formula, space group, system, method, remark, excess energy per unit surface area vs. the bulk and free H₂ molecules [J/m^2]
diamond-cubic germanium, -, "(001) slab, d_slab = 5.7 Å, hydrogen termination", LDA, -, 0.261
diamond cubic Si, Fd-3m, "(111) surface, 9.5 Å film, hydrogen-capped", PET-OMat-S (machine-learned potential), -, 0.063
Ge₃Sn, P-3m1, "(10-10) slab, d_slab = 10.8 Å, hydrogen termination", MACE-MPA-0 (machine-learned potential), -, 0.255
4H diamond (C), P63/mmc, "(0001) surface, 16.5 Å film, hydrogen-capped", MACE-MPA-0 (machine-learned potential), -, -1.808
SiGe, P-6m2, "(0001) surface, 12.9 Å film, hydrogen-capped", r2SCAN, -, 0.283
SnSi₂Ge₃, P3m1, "(11-20) slab, d_slab = 4.1 Å, hydrogen termination", MACE-MPA-0 (machine-learned potential), -, 0.158
SnGe, R-3m, "(0001) slab, d_slab = 7.1 Å, hydrogen termination", r2SCAN, doubtful: it includes the strain energy of another functional's geometry, 0.440
alpha-tin, -, "(110) slab, d_slab = 9.2 Å, hydrogen termination", PBE, doubtful: it includes the strain energy of another functional's geometry, 0.491
2H-SiC, P63mc, "(10-10) surface, 10.7 Å film, hydrogen-capped", PET-OMAD-S (machine-learned potential), -, -0.028
SnGeSi, P3m1, "(11-20) slab, d_slab = 8.3 Å, hydrogen termination", r2SCAN, doubtful: it includes the strain energy of another functional's geometry, 0.243
GeSi5, Imm2, "(100) surface, 7.8 Å film, hydrogen-capped", LDA, doubtful: it includes the strain energy of another functional's geometry, 0.137